Calculated properties

the aqueous cleavage of the Ge-O bond of GeH(GeH3)2-OH (a cluster model of germanium) by OH⁻, 3 further explicit waters, etchant at 1 mol/L, associative path | LC-ωPBE-D3(BJ)/SMD//B3LYP-D4 (remark: this method missed its lab check; the change with temperature is unreliable) | decadic logarithm of the Eyring–Polanyi rate per bond in s⁻¹ at 80 °C with etchant at 1 mol dm⁻³: 5.4
the aqueous cleavage of the Si-Si bond of Si(OH)-Si across the dimer of a nine-atom cage cut from Si(100) and capped with H (a cluster model of silicon) by F⁻, 3 further explicit waters, etchant at 1 mol/L, associative path | r2SCAN-D4/SMD//B3LYP-D4 (remark: this method missed its lab check; the change with temperature is unreliable) | decadic logarithm of the Eyring–Polanyi rate per bond in s⁻¹ at 80 °C with etchant at 1 mol dm⁻³: 5.8
Ga-N bond breaking by F⁻(aq) in GaN modeled as a Ga(OH)F(H2O)-NHGa(OH)2(H2O) cluster, 3 further explicit waters, etchant at 1 mol/L, a path on which the metal first binds the new group | LC-ωPBE-D3(BJ)/SMD//B3LYP-D4 (remark: this method missed its lab check; the change with temperature is unreliable; the metal has fewer neighbors than in many solids, so may react far more easily than its film; the metal may hold too few waters; ωB97M-V's barriers on metals are below measured ones; forms with a further bridge, which can be much lower, were left out) | decadic logarithm of the Eyring–Polanyi rate per bond in s⁻¹ at 80 °C with etchant at 1 mol dm⁻³: 2.5
splitting of SiH(GeH3)(OH)-GeH3 (model cluster for SiGe) at its Si–Ge bond by the HF2⁻ anion together with the NH4⁺ cation in aqueous medium, 3 further explicit waters, etchant at 1 mol/L, its parts already together, associative path | ωB97M-V/C-PCM//B3LYP-D4 (remark: this method missed its lab check; the change with temperature is unreliable; ωB97M-V's barriers for Ge and SiGe are far above those from measured etch rates) | log10 k (Eyring, per bond, k in s⁻¹, 80 °C, 1 M preassociated etchant): 1.3
breaking of the Si-N bond by H2F3⁻(aq) in SiN_x modeled as the cluster Si(NH2)2(OH)-NH2, 3 further explicit waters, etchant at 1 mol/L, associative path | LC-ωPBE-D3(BJ)/SMD//B3LYP-D4 (remark: this method missed its lab check; the change with temperature is unreliable; ωB97M-V's Si-N barriers are far below those from measured etch rates) | decadic logarithm of the Eyring–Polanyi rate per bond in s⁻¹ at 80 °C with etchant at 1 mol dm⁻³: 7.8
the aqueous cleavage of the Ta-O bond of TaO(OH)2-OTaO(OH)2 (a cluster model of Ta2O5) by HF, 6 further explicit waters, etchant at 1 mol/L, a path on which the metal first binds the new group | LC-ωPBE-D3(BJ)/SMD//B3LYP-D4 (remark: this method missed its lab check; the change with temperature is unreliable; the metal has fewer neighbors than in many solids, so may react far more easily than its film; the metal may hold too few waters; ωB97M-V's barriers on metals are below measured ones; forms with a further bridge, which can be much lower, were left out) | decadic logarithm of the Eyring–Polanyi rate per bond in s⁻¹ at 80 °C with etchant at 1 mol dm⁻³: 3.5
Sc–N bond cleavage in Sc(OH)F(H2O)-NHSc(OH)2(H2O) (a cluster model of ScN) by HF together with H3O⁺ in aqueous solution, 3 further explicit waters, etchant at 1 mol/L, its parts already together, a path on which the metal first binds the new group | r2SCAN-D4/SMD//B3LYP-D4 (remark: this method missed its lab check; the change with temperature is unreliable; the metal has fewer neighbors than in many solids, so may react far more easily than its film; the metal may hold too few waters; ωB97M-V's barriers on metals are below measured ones; forms with a further bridge, which can be much lower, were left out) | log10 k (Eyring, per bond, k in s⁻¹, 80 °C, 1 M preassociated etchant): 6.3
attack of H2O2 on the oxidized hafnium nitride surface model HfF3-NH2 in water that cleaves Hf–N and leaves O–O intact, 3 further explicit waters, etchant at 1 mol/L, a path on which the metal first binds the new group | LC-ωPBE-D3(BJ)/SMD//B3LYP-D4 (remark: this method missed its lab check; the change with temperature is unreliable; the metal has fewer neighbors than in many solids, so may react far more easily than its film; the metal may hold too few waters; ωB97M-V's barriers on metals are below measured ones) | decadic logarithm of the Eyring–Polanyi rate per bond in s⁻¹ at 80 °C with etchant at 1 mol dm⁻³: 5.4
aqueous oxidation of the Si-P bond of SiH2(OH)-PH2 (a cluster model of phosphorus-doped silicon) by H2O2 with HF, 3 further explicit waters, etchant at 1 mol/L, its parts already together, multistep oxidation | DLPNO-CCSD(T)/CBS//B3LYP-D4 plus ωB97M-V/SMD solvation (remark: this method missed its lab check; the change with temperature is unreliable) | log10 k (Eyring, per bond, k in s⁻¹, 80 °C, 1 M preassociated etchant): -1.0
F⁻-mediated scission, with NH4⁺ present, of the Ge-Ge σ bond in Ge(GeH3)3-GeH3 in water (cluster model of germanium), 3 further explicit waters, etchant at 1 mol/L, its parts already together, direct path with no adduct | r2SCAN-D4/SMD//B3LYP-D4 (remark: this method missed its lab check; the change with temperature is unreliable; ωB97M-V's barriers for Ge and SiGe are far above those from measured etch rates) | log10 k (Eyring, per bond, k in s⁻¹, 80 °C, 1 M preassociated etchant): -12.8
the aqueous cleavage of the Cd-Te bond of Cd(OH)(H2O)2-TeH (a cluster model of CdTe) by HBr, 3 further explicit waters, etchant at 1 mol/L, its parts already together, a path on which the metal first binds the new group | PBE0-D3(BJ)/SMD//B3LYP-D4 (remark: this method missed its lab check; the change with temperature is unreliable; the metal has fewer neighbors than in many solids, so may react far more easily than its film; the metal may hold too few waters; ωB97M-V's barriers on metals are below measured ones) | log10 k (Eyring, per bond, k in s⁻¹, 80 °C, 1 M preassociated etchant): 3.9
aqueous Si(SiH3)3-H + OH⁻ reaction (Si-H cleavage, Si cluster model), 4 further explicit waters, etchant at 1 mol/L, associative path | ωB97M-V/C-PCM//B3LYP-D4 (remark: this method missed its lab check; the change with temperature is unreliable) | decadic logarithm of the Eyring–Polanyi rate per bond in s⁻¹ at 80 °C with etchant at 1 mol dm⁻³: -0.2